First-principles data

formula & symmetry & system & theory & DOS near E_F (about ±0.2 eV) [states/eV per atom] \\
\hline
TiPt2Se5Te & Cm & at 1.5 GPa & LDA & 0.202 \\